{"compound": "low-density non-crystalline InGaZnO4 (mass density 5.24 g/cm³)", "system": "O atom (bonded to 1 In, 1 Ga and 1 Zn; 3.20 Å from the defect) at interstitial H (charge -1; as a hydroxyl; nearest metals Zn at 2.4 Å, In at 2.6 Å, In at 3.0 Å, Ga at 3.2 Å and Ga at 3.2 Å)", "method": "HSE06 on r²SCAN geometries", "remark": "such values missed their lab check; a learned potential made the glass; metals trap two of the electrons, and in HSE06 such forms are almost never as stable as charge +1; includes a lasting rearrangement of the glass", "NQCC C_Q for ¹⁷O [MHz]": 5.31}